Simulation summary

Within PET-OMAD-S (machine-learned potential), monoclinic AlAs₂Ga₂InP₂ in No. 6 (superlattice with 3/3 periodicity) is found to have a volume per atom of 23 A^3/atom.
Within PBEsol, trigonal LiMg in No. 164 (superlattice with 2/2 periodicity) is found to have a density of 1.221 g/cm3, a length of lattice vector a of 3.119 Å, a unit cell dimension c of 10.09 Å and a mean bond length at the Mg site for 12-fold coordination of 3.122 Å.